{"compound": "Sc2FeBiO6", "space_group": "No. 146", "method": "DFT (PBE)", "density [g/cm³]": 5.946, "mean distance to the nearest neighbour [Å]": 2.074, "lattice constant a [Å]": 5.472, "lattice constant c [Å]": 14.56, "mean distance from the Fe site to its 6 nearest neighbours [Å]": 2.097}
{"compound": "Mg3CuO4", "space_group": "No. 221", "method": "DFT (PBEsol)", "density [g/cm³]": 4.492, "mean distance to the nearest neighbour [Å]": 2.100, "lattice constant a [Å]": 4.200, "mean distance from the Cu site to its 6 nearest neighbours [Å]": 2.100}
{"compound": "rock-salt lanthanum arsenide", "space_group": "No. 225", "system": "+3% biaxial strain in the (001) plane", "method": "DFT (PBE)", "density [g/cm³]": 5.681, "mean distance to the nearest neighbour [Å]": 3.070, "shortest distance from As to its first shell of neighbours [Å]": 3.070, "longest distance from As to its first shell of neighbours [Å]": 3.191, "strain normal to the (001) plane [%]": -0.899}
{"compound": "Ba2OsAlS6", "space_group": "No. 225", "method": "r2SCAN meta-GGA", "density [g/cm³]": 5.269, "mean distance to the nearest neighbour [Å]": 2.573, "lattice constant a [Å]": 9.519, "mean distance from the S site to its 2 nearest neighbours [Å]": 2.380}
{"compound": "Sc5Ga2N7", "space_group": "No. 166", "method": "DFT (PBE)", "density [g/cm³]": 4.966, "mean distance to the nearest neighbour [Å]": 2.221, "lattice constant a [Å]": 3.158, "lattice constant c [Å]": 53.69, "mean distance from the Ga site to its 6 nearest neighbours [Å]": 2.188}
{"compound": "SnMgGe2N4", "space_group": "No. 8", "method": "r2SCAN meta-GGA", "density [g/cm³]": 5.318, "mean distance to the nearest neighbour [Å]": 1.909, "lattice constant a [Å]": 8.958, "lattice constant b [Å]": 5.598, "lattice constant c [Å]": 5.120, "β of the conventional cell [°]": 123.1}
{"compound": "NbMnCoGa", "space_group": "F-43m", "method": "DFT (PBEsol)", "density [g/cm³]": 9.066, "mean distance to the nearest neighbour [Å]": 2.543, "lattice constant a [Å]": 5.873, "mean distance from the Ga site to its 8 nearest neighbours [Å]": 2.543}
{"compound": "w-boron nitride", "space_group": "No. 186", "method": "DFT (PBE)", "density [g/cm³]": 3.450, "mean distance to the nearest neighbour [Å]": 1.568, "lattice constant a [Å]": 2.555, "lattice constant c [Å]": 4.225, "mean distance from the B site to its 4 nearest neighbours [Å]": 1.571, "experiment": "density = 3.49 g/cm³ (wurtzite, calculated from X-ray data), a = 2.55 Å (wurtzite, 300 K)"}
{"compound": "Sc2ZnSi", "space_group": "No. 123", "method": "DFT (PBEsol)", "density [g/cm³]": 4.335, "mean distance to the nearest neighbour [Å]": 2.832, "lattice constant a [Å]": 3.336, "lattice constant c [Å]": 6.313, "mean distance from the Si site to its 14 nearest neighbours [Å]": 3.019}
{"compound": "dicobalt silicide", "space_group": "No. 194", "method": "DFT (PBEsol)", "density [g/cm³]": 7.836, "mean distance to the nearest neighbour [Å]": 2.285, "lattice constant a [Å]": 3.847, "lattice constant c [Å]": 4.826, "mean distance from the Co site to its first shell of neighbours [Å]": 2.472, "experiment": "Co2Si (α (orthorhombic), Pnma): density = 7.42 g/cm³"}
{"compound": "LiYCu4", "space_group": "No. 216", "system": "-0.75% uniaxial strain along [110]", "method": "DFT (PBEsol)", "density [g/cm³]": 6.619, "mean distance to the nearest neighbour [Å]": 2.611, "shortest distance from Cu to its first shell of neighbours [Å]": 2.450, "longest distance from Cu to its first shell of neighbours [Å]": 2.532, "mean transverse strain [%]": 0.286}
{"compound": "TaMoTe4", "space_group": "No. 187", "method": "rev-vdW-DF2", "density [g/cm³]": 8.357, "mean distance to the nearest neighbour [Å]": 2.768, "lattice constant a [Å]": 3.606, "lattice constant c [Å]": 13.89, "mean distance from the Ta site to its 6 nearest neighbours [Å]": 2.791}
{"compound": "InAlO3", "space_group": "No. 155", "system": "R32 order with 88% unlike pairs", "method": "DFT (PBE)", "density [g/cm³]": 5.767, "mean distance to the nearest neighbour [Å]": 1.969, "lattice constant a [Å]": 5.217, "lattice constant c [Å]": 27.82}
{"compound": "BaEuAl8", "space_group": "Cmmm", "method": "DFT (PBE)", "density [g/cm³]": 3.733, "mean distance to the nearest neighbour [Å]": 2.804, "lattice constant a [Å]": 6.305, "lattice constant b [Å]": 11.26, "lattice constant c [Å]": 6.327, "mean distance from the Ba site to its 16 nearest neighbours [Å]": 3.512}
{"compound": "LiNbNCl", "space_group": "No. 187", "method": "DFT (PBEsol)", "density [g/cm³]": 4.727, "mean distance to the nearest neighbour [Å]": 2.298, "lattice constant a [Å]": 3.033, "lattice constant c [Å]": 13.17, "mean distance from the Li site to its 3 nearest neighbours [Å]": 2.137}
{"compound": "NaCl-type indium arsenide", "method": "DFT (PBE)", "density [g/cm³]": 6.627, "mean distance to the nearest neighbour [Å]": 2.875, "lattice constant a [Å]": 5.751, "shortest distance from In to another atom [Å]": 2.875, "experiment": "InAs (F-43m): density = 5.66 g/cm³ (given as specific gravity)"}